AlB2P2As (I-4m2), [001] axis strained by +1.5%, remaining dimensions unchanged; DFT-LDA; strain energy Es: 2.616 meV per atom; σ (uniaxial, tension positive): 3.796 GPa
K2PtBr4 (P4/mmm), +1% biaxial strain in the (001) plane; DFT (PBEsol); strain energy Es: 0.502 meV per atom; average in-plane stress (tensile positive): 0.271 GPa
w-boron nitride, -1.2% (10-10) biaxial strain; r2SCAN meta-GGA; strain energy Es: 6.113 meV per atom; average in-plane stress (tensile positive): -13.40 GPa
ordered Ga0.5Al0.5P (P3m1), -2% (0001) biaxial strain; rev-vdW-DF2; strain energy Es: 10.39 meV per atom; average in-plane stress (tensile positive): -4.079 GPa
MgCN2 (R-3m), +2.4% biaxial strain in the (0001) plane; MACE-MPA-0 (machine-learned potential); strain energy Es: 8.627 meV per atom; average in-plane stress (tensile positive): 4.718 GPa
B1 lead monoselenide, uniaxial strain ε = -3% along [001]; DFT (PBEsol); strain energy Es: 12.54 meV per atom; σ (uniaxial, tension positive): -4.949 GPa
chalcopyrite-type LiPN2, uniaxial strain ε = +2% along [100]; r2SCAN meta-GGA; strain energy Es: 2.295 meV per atom; σ (uniaxial, tension positive): 4.199 GPa
fluorite-type Ga2Pt (Fm-3m), -1% (110) biaxial strain; DFT (PBEsol) (remark: doubtful); strain energy Es: 1.711 meV per atom
ordered Ge0.25Si0.75 (P-4m2), -2.4% (001) biaxial strain; r2SCAN meta-GGA; strain energy Es: 13.68 meV per atom; average in-plane stress (tensile positive): -4.538 GPa
GeSSe (P3m1), uniaxial strain ε = -0.5% along [0001]; PBEsol+D3; strain energy Es: 0.137 meV per atom; σ (uniaxial, tension positive): -0.153 GPa
Al2GaP3 (I-4m2), [001] axis strained by +1.6%, remaining dimensions unchanged; GFN1-xTB (tight binding); strain energy Es: 1.758 meV per atom; σ (uniaxial, tension positive): 1.612 GPa
TiN (titanium(III) nitride), uniaxial strain ε = +1.6% along [111]; GFN1-xTB (tight binding); strain energy Es: 2.160 meV per atom; σ (uniaxial, tension positive): 4.224 GPa